Task: estimate the GAM result for In2BiTe (P4/mmm).
Answer: average volume per atom 35 Å3/atom

Task: estimate the PBEsol result for MnNi4 (I4/m).
Answer: incompressibility 202 GPa

Q: What does vdW-DF2 give for Cr2MoVN4 (P-6m2) (-2.25% biaxial strain in the (0001) plane)?
A: The density of electronic states g(E) within roughly 0.2 eV on either side of the Fermi level is 0.548 states/eV per atom, the E(ε) − E(0) is 18.25 meV/atom and the mean in-plane stress (negative in compression) is -14.22 GPa.

Task: estimate the PBEsol result for TiTa2Ge6 (C222) (uniaxial strain ε = +2.4% along [001]).
Answer: calculated bandgap energy 0.0 eV